Compound; Symmetry; Theory; Bulk modulus [GPa]
orthorhombic Tb(SeO3)Br; Pnma, No. 62; r2SCAN+rVV10; 49
beta-TiCu4; -; DFT (r2SCAN); 160